First-principles data

We ran EAM (force field) on Fe7Co in Im-3m (-2.4% biaxial strain in the (001) plane) and found that its volume is 11.4 Å³ per atom.